Calculated properties

* α-quartz SiO2 (space group P3221), Hg on Si's site, net spin 1 μB at charge +1 and 0 μB at charge 0: HISS (remark: it has rearranged away from the named sites; the same atoms are lower as another defect; such values missed their lab check) Franck–Condon relaxation energy in charge state +1 after a vertical transition from charge state 0 1.12 eV, mean number of phonons emitted (Huang–Rhys factor) on relaxing in charge state +1 from the charge 0 geometry 35, ħΩ (charge +1, +1/0 configuration coordinate) 24 meV, Franck–Condon relaxation energy in charge state 0 after a vertical transition from charge state +1 1.29 eV, mean number of phonons emitted (Huang–Rhys factor) on relaxing in charge state 0 from the charge +1 geometry 36, ħΩ (charge 0, +1/0 configuration coordinate) 29 meV